First-principles data

Within DFT (r2SCAN), the 237Np Mössbauer resonance in SrRhNpO6 (P-31c) is found to have a neptunium isomer shift referenced to NpAl2 of -76 mm/s.
Ca2CoRu3B4 (P-4m2) was studied in DFT (r2SCAN), where its mean interband ε″ (800–2500 nm) equals 13.
Al2S3 (C2/m) was studied in DFT (r2SCAN), where its hole effective mass along a direction 8° from [101] equals 0.39 m₀, its hole effective mass along a direction 7° from [10−1] equals 1.3 m₀ and its hole effective mass along [010] equals 5.2 m₀.
Ti6CrBi2 (P-62m) was studied in DFT (r2SCAN), where its computed energy gap including spin-orbit interaction equals 0.00 eV.
MoGeSi (P4/nmm) was studied in DFT (r2SCAN), where its ratio of absorption cross-section to particle volume for a small sphere suspended in water at wavelengths of 400 to 700 nm equals 4.3 μm²/μm³ and its ratio of absorption cross-section to particle volume for a small sphere suspended in water at wavelengths of 700 to 1350 nm equals 2.2 μm²/μm³.
SrRu2AsP (I4mm) was studied in DFT (r2SCAN), where its ε′(633 nm) equals 5.3 and its Im(ε) at 633 nm equals 13.
Na2Ni(SeO3)2 (P-3) was studied in r²SCAN+U, where its average QTAIM charge of Na equals 0.90 e, its average QTAIM charge of Ni equals 1.37 e, its average QTAIM charge of Se equals 1.96 e and its average QTAIM charge of O equals -1.18 e.
Within DFT (r2SCAN), TbCu2In (Fm-3m) is found to have a λ_dip (reflectance) of 440 nm and a reflectance at the dip of 42 %.